With PBEsol on HSE06 geometries, we obtain for an O vacancy (charge +2; 4.5 Å into the orthorhombic Hf0.5Zr0.5O2 from the interface; nearest its centre are Zr at 2.2 Å, O at 2.3 Å and Hf at 2.4 Å) in a stack of amorphous SiO2 with an orthorhombic Hf0.5Zr0.5O2(100) overlayer (remark: atoms' shifts narrowly missed their lab check; one small model of the interface; the alloy is an ordered stand-in; includes a wider rearrangement of the stack) a defect-induced initial-state O 1s core-level shift for one atom 2.6 Å from the defect center of 0.41 eV, a mean initial-state O 1s core-level shift (CLS) in binding energy due to the defect for 2 atoms at 2.7 Å from its centre (lower in value of 2 inequivalent sets there) of 0.33 eV, an initial-state O 1s BE shift due to the defect for the atom with the higher of 2 distinct values 2.7 Å from its center of 0.57 eV, a defect-induced initial-state O 1s core-level shift for one atom 2.8 Å from the defect center of 0.28 eV, a defect-induced initial-state O 1s core-level shift for one atom 3.2 Å from the defect center of 0.39 eV and a defect-induced initial-state O 1s core-level shift for one atom 3.3 Å from the defect center of 0.38 eV.
With PBEsol on HSE06 geometries, we obtain for an O vacancy with added 2 H (charge +4; 1.7 Å into the amorphous Al2O3 from the interface at the Ga face (0001) of GaN; nearest its centre are O at 1.0 Å, Al at 1.4 Å and H at 2.0 Å) in a stack of Al2O3 film on the GaN(0001) substrate (remark: atoms' shifts narrowly missed their lab check; one small model of the interface; the glass has partly ordered; includes a wider rearrangement of the stack; the passivant doesn't stay bonded at the defect) a defect-induced initial-state O 1s core-level shift for one atom 1.0 Å from the defect center of 1.70 eV, a defect-induced initial-state Al 2p core-level shift for one atom 1.4 Å from the defect center of 2.04 eV, a defect-induced initial-state O 1s core-level shift for one atom 2.2 Å from the defect center of 3.05 eV, a defect-induced initial-state Al 2p core-level shift for one atom 2.3 Å from the defect center of 2.02 eV, a defect-induced initial-state O 1s binding-energy shift for one atom 2.5 Å from the defect center (lower-valued of 2 site types at that distance) of 1.68 eV and an initial-state O 1s BE shift due to the defect for the atom with the higher of 2 distinct values 2.5 Å from its center of 2.76 eV.
Calculations on S on O's site (charge +2; 0.6 Å into the amorphous Al2O3 from the interface; nearest its centre are S at 0.0 Å, S at 2.0 Å and Al at 2.4 Å) in a stack of amorphous Al2O3 on monolayer MoS2 with PBEsol on HSE06+D3(BJ) geometries (remark: atoms' shifts narrowly missed their lab check; one small model of the interface; includes a wider rearrangement of the stack; atoms move off their sites) yield a defect-induced initial-state O 1s core-level shift for one atom 3.6 Å from the defect center of 0.87 eV, a defect-induced initial-state S 2p core-level shift for one atom 3.7 Å from the defect center of 0.50 eV and a defect-induced initial-state O 1s core-level shift for one atom 3.7 Å from the defect center of 1.17 eV.
With PBEsol on HSE06 geometries, we obtain for a Si dangling bond (backed by three O) with added Cl (charge 0; 5.0 Å into the amorphous SiO2 from the interface at the Si face (0001) of 4H-SiC; nearest its centre are Cl at 1.0 Å, Si at 1.0 Å and O at 2.1 Å) in a stack of SiO2 on polar 4H-SiC surfaces (remark: atoms' shifts narrowly missed their lab check; one small model of the interface) a defect-induced initial-state O 1s core-level shift for one atom 3.9 Å from the defect center of 0.08 eV, a defect-induced initial-state Si 2p core-level shift for one atom 3.9 Å from the defect center of 0.00 eV, an initial-state ΔBE(O 1s) due to the defect (avg. of 2 atoms, 4.0 Å from defect center) of -0.01 eV, a defect-induced initial-state O 1s core-level shift for one atom 4.2 Å from the defect center of 0.07 eV and a defect-induced initial-state Si 2p core-level shift for one atom 4.4 Å from the defect center of -0.03 eV.